Simulation summary

Formula, Case, Method, Remark, Binding energy offset of the indium 3d5/2 photoemission peak from the substrate's own peak [eV], Initial-state contribution to the substrate-referenced indium 3d5/2 binding-energy shift [eV], Relaxation contribution to the In 3d5/2 chemical shift with respect to the substrate peak [eV]
pristine surface of amorphous InGaZnO4, "surface In atom (bonded to 4 O; 0.7 Å below the adsorbate-free surface's top heavy atom) beside reacted GaEt3 (split into C4H10Ga (on O) and C2H5 (on Ga)), adsorbed at an areal density of 0.86/nm²", r2SCAN ΔSCF on r2SCAN+rVV10 geometries, "its lab check passed, but had no case like this; one small patch, and a learned potential made the glass; other products may be lower", 0.27, 0.22, 0.05
bixbyite (Ia-3) In2O3 with a hydroxylated (111) face carrying bridging OH at an areal density of 3.4 nm⁻², "surface In atom (bonded to 5 O, and to O of the adsorbate; 1.7 Å below the adsorbate-free surface's top heavy atom; one of 3 alike) beside the adsorbed product of the step OH* + MeSO3H → O3SMe* + H2O, adsorbed at an areal density of 0.56/nm²", r2SCAN ΔSCF on r2SCAN+rVV10 geometries, "its lab check passed, but had no case like this; the product may have lower forms", 0.38, 0.29, 0.09